DFT results

According to r2SCAN, the (101) surface of Ag2InGaSe4 (I-4) has a γ_surf of 0.3 J m⁻².
At the r2SCAN level, the (130) surface of Y2Rh3Ga5 (Ibam) shows a γ_surf of 1.6 J m⁻².
According to r2SCAN, a (0001)-oriented surface of BaCd2P2 (P-3m1) has a γ_surf of 0.6 J m⁻².
At the r2SCAN level, a (103)-oriented surface of LiGeSbTe3 (Imm2) shows a γ_surf of 0.2 J m⁻².
According to r²SCAN+rVV10, the (101) surface of CuBe2GaTe4 (I-42m) has a γ_surf of 0.7 J m⁻².
At the r2SCAN level, a (110)-oriented surface of La5Ni2Al3 (Cmcm) (no spin) shows a γ_surf of 0.9 J m⁻².
At the r2SCAN level, the (111) surface of Fe6Ga5 (C2/m) shows a γ_surf of 1.6 J m⁻².
At the r2SCAN level, a (112)-oriented surface of SrHgBr4 (I41/a) shows a γ_surf of 0.2 J m⁻².